Calculated properties

We ran r²SCAN on V in Pmma (remark: elastically unstable) and found that its elastic constant (C44) is 52.9 GPa, its elastic constant (C55) is -42.2 GPa and its elastic constant (C66) is 46.8 GPa.
When Ca<sub>2</sub>PdAl<sub>3</sub> in P6<sub>3</sub>/mmc is calculated with r²SCAN, the elastic constant (C11) is 137 GPa, the elastic constant (C12) is 34.9 GPa, the elastic constant (C13) is 40.1 GPa, the elastic constant (C33) is 156 GPa and the elastic constant (C44) is 52.1 GPa.